DFT results

formula & system & functional & remark & result \\
\hline
a-SiO₂ with a surface OH coverage of 4.1 per nm² & reaction O-H* + Ru(EtCp)2 → O-Ru(EtCp)* + EtCpH (Ru(EtCp)2 = bis(ethylcyclopentadienyl)ruthenium) at a full inhibitor layer of phenylphosphonic acid (bound by PhPO3H2 + OH* → PC6H6O3* + H2O; 3.4 per nm²), less one molecule per cell,, 1.45 nm² surface unit cell, gas-phase pressure of 10 Pa & transition-state theory on r²SCAN+rVV10 & not checked against measurements; from a constrained structure, not a true saddle; one patch of a glass that a learned potential made; the slab has a lower form; with estimated vibrations & Arrhenius activation energy of the reaction from the adsorbed state at 250 °C 2.37 eV; log10 of the prefactor of the reaction from the adsorbed state in s⁻¹ at 250 °C 11.1; base-10 logarithm of the unimolecular rate constant from the adsorbed state in s⁻¹ at 250 °C -11.7; log10 γ (γ = reaction probability per collision) at 250 °C -24.0 \\
bare W(110) slab & HfI4 adsorbed on a full inhibitor layer of aniline (bound by aniline → C6H6N* + ½ H2; 2.7 per nm²), less one molecule per cell,, slab cell with a surface area of 1.48 nm² & transition-state theory on rev-vdW-DF2//r²SCAN+rVV10 & not checked against measurements; with estimated vibrations & Arrhenius E_des for intact molecular desorption at 250 °C 2.28 eV; base-10 logarithm of the rate constant for desorption of the intact molecule in s⁻¹ at 150 °C -8.3; base-10 logarithm of the rate constant for desorption of the intact molecule in s⁻¹ at 250 °C -3.1; base-10 logarithm of the rate constant for desorption of the intact molecule in s⁻¹ at 350 °C 0.4 \\
a-HfO₂ with a surface OH coverage of 6.7 per nm² & ZrCl4 adsorbed on a full inhibitor layer of aniline (bound by aniline + OH* → C6H6N* + H2O; 4.2 per nm²), slab cell with a surface area of 1.19 nm² & optB88-vdW//r²SCAN+rVV10 & not checked against measurements; one patch of a glass that a learned potential made & molecular ΔE_ads (negative for binding) -0.69 eV \\
amorphous Si₃N₄ film surface with NH₂ and NH site densities of 4.3 and 4.3 nm⁻², respectively & reaction N-H* + MoCp2H2 → N-MoH2(C5H5)* + CpH (MoCp2H2 = bis(cyclopentadienyl)dihydridomolybdenum) at a full inhibitor layer of acetic acid (bound by AcOH + NH2* → C2H3O2* + NH3; 4.3 per nm²), less one molecule per cell,, 1.16 nm² surface unit cell, gas-phase pressure of 10 Pa & transition-state theory on ωB97M-V//r²SCAN+rVV10 & not checked against measurements; its edge-sharing tetrahedra may be unusually reactive; one patch of a glass that a learned potential made; the slab has a lower form; with estimated vibrations & log10 of the net rate per site in s⁻¹ at 150 °C, ignoring competing reactions -36.5; log10 of the net rate per site in s⁻¹ at 250 °C, ignoring competing reactions -29.9; log10 of the net rate per site in s⁻¹ at 350 °C, ignoring competing reactions -25.3 \\
bare Cu(111) slab & bis(ethylcyclopentadienyl)ruthenium adsorbed on a full inhibitor layer of 1,2,4-triazole (bound by triazole → C2H2N3* + ½ H2; 5.4 per nm²), slab cell with a surface area of 1.48 nm² & transition-state theory on rev-vdW-DF2//r²SCAN+rVV10 & not checked against measurements; with estimated vibrations & Arrhenius E_des for intact molecular desorption at 250 °C 0.67 eV; base-10 logarithm of the rate constant for desorption of the intact molecule in s⁻¹ at 150 °C 10.3; base-10 logarithm of the rate constant for desorption of the intact molecule in s⁻¹ at 250 °C 11.8; base-10 logarithm of the rate constant for desorption of the intact molecule in s⁻¹ at 350 °C 12.8 \\
pristine TiN(100) & reaction Ru(tmm)(CO)3 → Ru(tmm)(CO)2* + CO* (Ru(tmm)(CO)3 = tricarbonyl(trimethylenemethane)ruthenium) at a full inhibitor layer of 1,2-ethanedithiol (bound by ethanedithiol → C2H5S2* + ½ H2; 3.4 per nm²), less one molecule per cell,, 1.78 nm² surface unit cell, gas-phase pressure of 10 Pa & transition-state theory on rev-vdW-DF2//r²SCAN+rVV10 & not checked against measurements; from a constrained structure, not a true saddle; its electronic state is in doubt; other bonds change too; the product can fall back, so it assumes a further step that takes 1 s; the reference layer relaxed to a lower form; the top may be a constrained point on the way into the layer; with estimated vibrations & log10 of the net rate per site in s⁻¹ at 150 °C, ignoring competing reactions -19.6; log10 of the net rate per site in s⁻¹ at 250 °C, ignoring competing reactions -18.5; log10 of the net rate per site in s⁻¹ at 350 °C, ignoring competing reactions -17.6 \\
bare Ru(0001) slab & reaction Ir(MeCp)(chd) → C12H14Ir* + H* (by C-H scission; Ir(MeCp)(chd) = (1,3-cyclohexadiene)(methylcyclopentadienyl)iridium), slab cell with a surface area of 1.01 nm² & r²SCAN+rVV10 & crowded by its periodic images & dTS(C–H) of the bond cleaved in the reaction 1.55 angstrom; lower bound for the imaginary normal-mode frequency of the first-order saddle point 821 cm^-1 \\
Si(100)-(2×1):H with one H per dimer atom & reaction Si-H* + Hf(OiPr)4 → Si-OiPr* + HfH(OiPr)3 (Hf(OiPr)4 = tetraisopropoxohafnium), slab cell with a surface area of 2.36 nm² & optB88-vdW//r²SCAN+rVV10 & r2SCAN+rVV10 missed its lab check on barriers & surface reaction barrier starting from the adsorbed state 0.92 eV; saddle-point energy relative to the isolated reactants -0.11 eV \\